DFT results

CaMgGe2Si2 (R3m, #160), (11-20)-oriented surface, 7.7 Å thick film; DFT-PBEsol; mean nearest-neighbour distance 2.550 Å; separation of the film's two opposite outermost atomic planes 6.921 Å; smallest interatomic separation 2.316 Å
Mg3Au, thin film exposing the (0001) face, roughly 8 Å in thickness, outermost Mg sites occupied by Ag; DFT-PBEsol; mean nearest-neighbour distance 2.669 Å; distance between the outermost atomic planes 6.662 Å; minimum distance d_min from a substitution site to any atom in the rest of the slab 2.616 Å
ScCuSi (P-62m, #189), (10-10)-oriented surface, 11.0 Å thick film; DFT-PBEsol; mean nearest-neighbour distance 2.531 Å; separation of the film's two opposite outermost atomic planes 9.991 Å; smallest interatomic separation 2.419 Å
Si5C3 (Cm, #8), (010)-oriented surface, 8.0 Å thick film; DFT-PBEsol; mean nearest-neighbour distance 1.812 Å
Hf6Al2CN (C2/m, #12), (110)-oriented surface, 9.5 Å thick film; DFT-PBEsol; mean nearest-neighbour distance 2.303 Å; separation of the film's two opposite outermost atomic planes 8.379 Å; smallest interatomic separation 2.037 Å
MnP-type NiSi (Pnma), (001) surface, 11.0 Å film; DFT-PBEsol; mean nearest-neighbour distance 2.260 Å; separation of the film's two opposite outermost atomic planes 9.572 Å; smallest interatomic separation 2.223 Å
PtPdSi (I-4m2, #119), (100)-oriented surface, 6.0 Å thick film; DFT-PBEsol; mean nearest-neighbour distance 2.402 Å; separation of the film's two opposite outermost atomic planes 3.990 Å; smallest interatomic separation 2.392 Å
rutile GeO2, (100)-oriented surface, 4.5 Å thick film; DFT-PBE; mean nearest-neighbour distance 1.845 Å; separation of the film's two opposite outermost atomic planes 4.179 Å; smallest interatomic separation 1.842 Å
C54 TiGe2 (Fddd), (010) surface, 10.8 Å film; DFT-PBE; mean nearest-neighbour distance 2.626 Å; separation of the film's two opposite outermost atomic planes 9.904 Å; smallest interatomic separation 2.576 Å
Cu3Sn (Pmmn, #59), (100)-oriented surface, 6.5 Å thick film; DFT-PBE; mean nearest-neighbour distance 2.650 Å; separation of the film's two opposite outermost atomic planes 4.830 Å; smallest interatomic separation 2.562 Å
D019 Mg3Sn, (0001)-oriented surface, 7.8 Å thick film; DFT-PBEsol; mean nearest-neighbour distance 3.127 Å; separation of the film's two opposite outermost atomic planes 5.231 Å; smallest interatomic separation 3.124 Å
B27 TiSi, (100)-oriented surface, 6.5 Å thick film; DFT-PBEsol; mean nearest-neighbour distance 2.427 Å; separation of the film's two opposite outermost atomic planes 4.801 Å; smallest interatomic separation 2.363 Å
Sn2AsI (R-3m, #166), (11-20)-oriented surface, 6.4 Å thick film; DFT (LDA); mean nearest-neighbour distance 2.878 Å; separation of the film's two opposite outermost atomic planes 4.228 Å; smallest interatomic separation 2.734 Å
Pd2InSb (Pmma, #51), (100)-oriented surface, 7.9 Å thick film; DFT-PBE; mean nearest-neighbour distance 2.710 Å; separation of the film's two opposite outermost atomic planes 5.478 Å; smallest interatomic separation 2.639 Å
TiV4Si3 (I4/mcm, #140), (101)-oriented surface, 4.2 Å thick film; DFT-PBE; mean nearest-neighbour distance 2.428 Å; separation of the film's two opposite outermost atomic planes 2.639 Å; smallest interatomic separation 2.354 Å
KBiS2 (P4/mmm), (110) surface, 14.8 Å film; DFT-PBEsol; mean nearest-neighbour distance 2.799 Å; separation of the film's two opposite outermost atomic planes 12.93 Å; smallest interatomic separation 2.668 Å
wurtzite InAs (P63mc, #186), (10-10)-oriented surface, 15.1 Å thick film; DFT-PBE; mean nearest-neighbour distance 2.653 Å; separation of the film's two opposite outermost atomic planes 13.21 Å; smallest interatomic separation 2.587 Å
W2MoSi6 (C2/m, #12), (100)-oriented surface, 11.8 Å thick film; DFT-PBE; mean nearest-neighbour distance 2.509 Å; separation of the film's two opposite outermost atomic planes 11.37 Å; smallest interatomic separation 2.356 Å
Hf3C2N (I4/mmm, #139), (110)-oriented surface, 9.1 Å thick film; DFT-PBEsol; mean nearest-neighbour distance 2.214 Å; separation of the film's two opposite outermost atomic planes 6.946 Å; smallest interatomic separation 2.123 Å
GaAl2AsSb2 (Imm2, #44), (100)-oriented surface, 6.4 Å thick film; DFT-PBEsol; mean nearest-neighbour distance 2.524 Å; separation of the film's two opposite outermost atomic planes 4.824 Å; smallest interatomic separation 2.433 Å
L10 NiFe (P4/mmm, #123), (110)-oriented surface, 7.0 Å thick film; DFT-PBEsol; mean nearest-neighbour distance 2.429 Å; separation of the film's two opposite outermost atomic planes 5.206 Å; smallest interatomic separation 2.420 Å
CoNiAs2 (P-3m1), (11-20) surface, 7.2 Å film; DFT-PBE; mean nearest-neighbour distance 2.323 Å; separation of the film's two opposite outermost atomic planes 5.733 Å; smallest interatomic separation 2.251 Å
ZrGa3 (I4/mmm, #139), (100)-oriented surface, 3.9 Å thick film; DFT-PBEsol; mean nearest-neighbour distance 2.644 Å; separation of the film's two opposite outermost atomic planes 2.070 Å; smallest interatomic separation 2.601 Å
HfO2 (Pbca, #61), (001)-oriented surface, 10.1 Å thick film; DFT (r2SCAN); mean nearest-neighbour distance 2.029 Å; separation of the film's two opposite outermost atomic planes 9.258 Å; smallest interatomic separation 1.949 Å